First-principles data

In0.3125Al0.6875P0.5Sb0.5/InP on InP(001) / HSE06 + spin-orbit coupling / CBO (second layer − the first layer): -0.588 eV / VBO (first layer − the second layer): 0.508 eV / theoretical Eg(first layer): 1.46 eV / theoretical Eg(second layer): 1.38 eV
Cd0.5625Zn0.4375Se/Zn0.3125Mg0.6875S0.0625Se0.9375 on Zn0.625Cd0.375Se(001) / HSE06 + spin-orbit coupling / CBO (second layer − the first layer): 0.770 eV / VBO (first layer − the second layer): 0.620 eV / theoretical Eg(first layer): 1.67 eV / theoretical Eg(second layer): 3.06 eV
Ga0.5625In0.4375As/Ga0.375Al0.625As on GaAs(001) / HSE06 + spin-orbit coupling / CBO (second layer − the first layer): 0.659 eV / VBO (first layer − the second layer): 0.512 eV / theoretical Eg(first layer): 0.784 eV / theoretical Eg(second layer): 1.95 eV
In0.75Al0.125Ga0.125As/In0.75Al0.25As0.125P0.875 on In0.625Al0.375As(001) / HSE06 + spin-orbit coupling / CBO (second layer − the first layer): 0.554 eV / VBO (first layer − the second layer): 0.377 eV / theoretical Eg(first layer): 0.637 eV / theoretical Eg(second layer): 1.57 eV
ZnTe0.4375S0.5625/ZnSe0.6875S0.3125 on ZnS0.5625Se0.4375(001) / HSE06 + spin-orbit coupling / CBO (second layer − the first layer): -0.302 eV / VBO (first layer − the second layer): 0.869 eV / theoretical Eg(first layer): 1.99 eV / theoretical Eg(second layer): 2.56 eV
BiSc0.25Al0.75O3/NaSbO3 on SrTiO3(001) / a dielectric-dependent hybrid + spin-orbit coupling (remark: this method failed a lab check: barrier for electrons) / CBO (second layer − the first layer): -1.29 eV
Ga0.4375In0.5625As/Al0.0625Ga0.9375As0.4375Sb0.5625 on InP(001) / HSE06 + spin-orbit coupling / CBO (second layer − the first layer): 0.576 eV / VBO (first layer − the second layer): -0.400 eV / theoretical Eg(first layer): 0.601 eV / theoretical Eg(second layer): 0.777 eV
β-Ga2O3/β-In0.5Al1.5O3 on β-Ga2O3(010) / a dielectric-dependent hybrid + spin-orbit coupling / CBO (second layer − the first layer): 0.812 eV / theoretical Eg(first layer): 5.04 eV / theoretical Eg(second layer): 6.08 eV
InAs/Al0.5625In0.4375As on InP(001) / HSE06 + spin-orbit coupling / CBO (second layer − the first layer): 0.780 eV / VBO (first layer − the second layer): 0.429 eV / theoretical Eg(first layer): 0.319 eV / theoretical Eg(second layer): 1.53 eV
Ge/Ge0.8125Si0.1875 on Ge0.8125Si0.1875(001) / HSE06 + spin-orbit coupling / CBO (second layer − the first layer): 0.0233 eV / VBO (first layer − the second layer): 0.193 eV / theoretical Eg(first layer): 0.710 eV / theoretical Eg(second layer): 0.926 eV
In0.375Ga0.625As0.875Sb0.125/In0.25Al0.75As0.5Sb0.5 on InP(001) / HSE06 + spin-orbit coupling / CBO (second layer − the first layer): 0.909 eV / VBO (first layer − the second layer): 0.0340 eV / theoretical Eg(first layer): 0.502 eV / theoretical Eg(second layer): 1.44 eV
Zn0.125Cd0.875Se/Cd0.375Mg0.625Se on Zn0.125Cd0.875Se(001) / HSE06 + spin-orbit coupling / CBO (second layer − the first layer): 0.663 eV / VBO (first layer − the second layer): 0.423 eV / theoretical Eg(first layer): 1.45 eV / theoretical Eg(second layer): 2.54 eV